Within r2SCAN+rVV10, the etch step (*Si)2(*SiF)Si• + ClF3(g) → (*Si)2(*SiF)SiF + ClF2(g) (the dangling bond taking F from ClF3) on Si(100)-(2×1) passivated with one F per dimer atom (two per dimer) (1.18 nm² cell) (remark: not checked against measurements) is found to have a reactant adsorption energy before reaction (negative means binding) of -0.49 eV.
The reaction N-H* + Ti(NMe2)4 → N-Ti(NMe2)3* + HNMe2 (first ligand exchange) on β-Si3N4(0001) terminated with 6.0 NH2 and 6.0 NH groups per nm² (1.50 nm² cell) was studied in rev-vdW-DF2//r2SCAN+rVV10 (remark: not checked against measurements), where its reactant adsorption energy (negative if bound) equals -0.71 eV, its reaction energy with both reactants and products at infinite separation equals -0.18 eV, its reaction energy ΔE, separated reactants → separated products, at the most favorable site found equals -0.20 eV and its pre-desorption reaction energy, from separated reactants to adsorbed products equals 0.13 eV.